## K1 Na2 P1 S4 (I4̄2m, #121)
PET-OMat-S (machine-learned potential) results
ΔE_f: -0.9 eV atom⁻¹

## 211 MAX phase Zr₂AlC
hybrid DFT (HSE06) results
ΔE_f: -0.8 eV atom⁻¹